| formula | system | theory | remark | +4/+3 ionization level above the VBM of bixbyite In2O3 [eV] | +3/+2 ionization level above the VBM of bixbyite In2O3 [eV] | +2/+1 ionization level above the VBM of bixbyite In2O3 [eV] |
|---|---|---|---|---|---|---|
| nitrogen in place of oxygen plus added hydrogen close to where amorphous Al2O3 meets the (001) surface of bixbyite-phase In2O3 | located in bixbyite-type In2O3 at a distance of 0.1 Å from interface 1 | HISS | one site in one model; a metastable level in HSE06; the passivant doesn't stay bonded at the defect; includes a wider rearrangement of the stack; the same calculation in HSE06 missed its lab check | 1.72 | 1.92 | 1.70 |